First-principles data

[LDA] NaO4Zn (space group P2/m, No. 10), -0.75% [010] uniaxial strain: volume = 10.1 Å³/atom
[PBEsol] O6Pb2SnZr (space group P4mm, No. 99): volume = 14.1 Å³/atom
[PBE] FeMnNi (space group I4mm, No. 107), +0.75% [001] uniaxial strain (remark: not the ground state): volume = 11.1 Å³/atom
[PBEsol] N5Nb2Ti2Zr (space group R3m, No. 160), -2.4% [0001] uniaxial strain: volume = 10.2 Å³/atom